Calculations on an H atom (of a hydroxyl; nearest O at 0.975 and 2.34 Å; its O has Ga at 1.89 Å (which has 4 O), In at 2.31 Å (4 O)) at interstitial H (charge -1; as a hydroxyl; nearest metals Ga at 2.5 Å, In at 2.8 Å, Zn at 3.1 Å, Ga at 3.2 Å and Zn at 5.4 Å) in amorphous InGaZnO4 of low density (5.24 g/cm³) with LAK on r²SCAN geometries (remark: such values missed their lab check, which had only other elements; a learned potential made the glass; it may ionize in a larger cell; metals trap two of the electrons, and in HSE06 such forms are almost never as stable as charge +1; includes a lasting rearrangement of the glass) yield a quadrupole coupling C_Q of ²H of 0.272 MHz and a field-gradient asymmetry η of 0.04.